{"formula": "K2In2I5Br", "sg": "P1", "xc": "SCAN+rVV10", "remark": "doubtful: it includes the strain energy of another functional's geometry", "energy of formation [eV/atom]": -1.2}